AlGa₂In₃N₆ (R3), lead-for-gallium substitution (site 1 of 2), 1/4 substitution; r2SCAN+rVV10; energy of substitution: 2.78 eV